Simulation summary

orthorhombic VTaB3 (Cmcm), (001) face, film thickness 7.6 Å | HSE06 (remark: doubtful: it includes the strain energy of another functional's geometry) | surface energy: 3.36 J/m²